KBa2Co3O6 [Fmm2, No. 42]
functional: PBE+U
cell volume per atom: 16 A^3/atom